## Co2Si2Zr [I4/mmm]
rev-vdW-DF2 results
density of states N(E) averaged over approximately EF ± 0.2 eV: 0.519 states/eV per atom

## GeHf2 [I4/mcm], (001) biaxial strain, ε = -2.4%
DFT (PBE) results
remark: doubtful: the k-mesh, or the interpolation on it, may be too coarse
density of states N(E) averaged over approximately EF ± 0.2 eV: 0.433 states/eV per atom

## AuSn3 [Pm-3m]
DFT (PBE) results
remark: doubtful
density of states N(E) averaged over approximately EF ± 0.2 eV: 0.402 states/eV per atom

## Heusler LiPd2Ge [Fm-3m], -3% uniaxial strain along [001], other dimensions held
DFT-LDA results
density of states N(E) averaged over approximately EF ± 0.2 eV: 0.448 states/eV per atom
mean magnitude of the group velocity on the Fermi surface: 6.976 10⁵ m/s

## TiHfCN [P4/mmm]
r2SCAN meta-GGA results
density of states N(E) averaged over approximately EF ± 0.2 eV: 0.275 states/eV per atom
mean magnitude of the group velocity on the Fermi surface: 7.092 10⁵ m/s
modulus of rigidity (Hill average): 201.6 GPa
Hill Young's modulus EH: 484.0 GPa
single-crystal elastic constant C11: 555.3 GPa
single-crystal elastic constant C12: 165.5 GPa

## silver subfluoride (Ag2F)
DFT (PBEsol) results
density of states N(E) averaged over approximately EF ± 0.2 eV: 0.123 states/eV per atom
free-carrier plasma energy averaged over all directions: 4.711 eV
ωp (basal plane): 5.461 eV
bare c-axis plasma frequency ωp,c: 2.631 eV
direction-averaged resistivity scaling figure of merit (ρ0λ): 22.68 10⁻¹⁶ Ω m²
in-plane ρλ product: 16.95 10⁻¹⁶ Ω m²

## CNbZr [R3m]
AM05 results
density of states N(E) averaged over approximately EF ± 0.2 eV: 0.683 states/eV per atom
mean magnitude of the group velocity on the Fermi surface: 3.760 10⁵ m/s

## CsS2 [I4/mmm]
DFT (PBE) results
density of states N(E) averaged over approximately EF ± 0.2 eV: 1.491 states/eV per atom
mean magnitude of the group velocity on the Fermi surface: 1.880 10⁵ m/s